Calculated properties

r2SCAN run on MgNi2Si2 (Cmcm) finished: shortest Ni–Si distance = 2.26 Å, shortest Mg–Ni distance = 2.72 Å
r2SCAN run on Pd6InBi (P4/mmm) finished: ⟨ε_2^inter⟩ (800–2500 nm) = 47
r2SCAN run on Hf6GaSn (Pm-3) finished: formation enthalpy = -0.22 eV per atom
r2SCAN+rVV10 run on Ba5InBr5 (C2/m) finished: σ_abs/V for a small spherical nanoparticle in water at λ = 400–700 nm = 20 μm²/μm³, σ_abs/V for a small spherical nanoparticle in water at λ = 700–1350 nm = 11 μm²/μm³